Simulation summary

We ran rev-vdW-DF2 on the band of the Si-O stretch of OH bonded to Hf and Si (one mode per cell) at the reacting site after the step Ge-O-H* + Hf(NMe2)4 → Ge-O-Hf(NMe2)3* + HNMe2 (earlier: GeCl4 binds at O-H and loses Cl as HCl, then H2O replaces the grafted group's Cl with OH, releasing HCl (three times)) on α-cristobalite SiO2(101) with 4.9 single silanols per nm² (1.6 nm² cell) (remark: not checked against measurements; the product may have lower forms) and found that its infrared intensity per cell for polarization perpendicular to the surface is 130 km/mol.